Calculated properties

We ran SCAN on a neutral Se-on-Sn antisite (next to 4 S and 2 Se) in Zr2Sn2S5Se3 (space group Cm) (24-atom cell, from the pure elements) (remark: doubtful: it includes the strain energy of another functional's geometry) and found that its energy of formation is 1.89 eV.
When a neutral Al interstitial in WAl12 (space group Im-3) (26-atom cell, Al-rich) is calculated with PET-OMAD-S (machine-learned potential), the energy of formation is 2.07 eV.